First-principles data

| crystal | system | method | remark | Cl-Ti bond distance [Å] | height above the topmost non-hydrogen atom of the adsorbate-free surface [Å] |
|---|---|---|---|---|---|
| surface-hydroxylated bixbyite-structured Y$_2$O$_3$(111) bearing 3.1 bridge-bonded OH per nm² | Cl atom (in Cl3Ti; bonded to Ti) of the adsorbed product of the step O-H* + TiCl4 → O-TiCl3* + HCl, coverage 0.52 per nm² | r2SCAN+rVV10 | the product may have lower forms | 2.29 | 2.7 |